Simulation summary

Pd2Au (space group I4/mmm)
functional: HSE12
mean atomic volume: 15.8 Å³/atom

orthorhombic Cs2GeP2 (space group Ibam)
functional: HSE06
mean atomic volume: 34.8 Å³/atom

orthorhombic bromine pentafluoride (space group Cmc21)
functional: HSE06+D3(BJ)
mean atomic volume: 16.0 Å³/atom

hexagonal Hf4AuSiC2 (space group P-6m2)
functional: LDA
mean atomic volume: 15.3 Å³/atom